We ran HSE06 on an O vacancy with added NH near the a-SiO<sub>2</sub>/a-InGaZnO<sub>4</sub> interface (0.7 Å from interface 2 on the amorphous InGaZnO<sub>4</sub> side) (remark: one site in one model; this method missed its lab check) and found that its +2/0 CTL referenced to the VBM of amorphous InGaZnO<sub>4</sub> is 1.48 eV.

When O interstitial near the amorphous Al<sub>2</sub>O<sub>3</sub>/amorphous InGaZnO<sub>4</sub> interface (d = 0.5 Å into a-InGaZnO<sub>4</sub> (interface 2), coordination 1 O + 1 Zn for charge +2 and 1 Al + 2 In + 1 Zn for charge -2) is calculated with TASK (remark: one site in one model; a metastable level in HSE06; the glass itself may hold the carrier; the same calculation in HSE06 missed its lab check), the +1/0 CTL referenced to the VBM of amorphous InGaZnO<sub>4</sub> is 0.58 eV.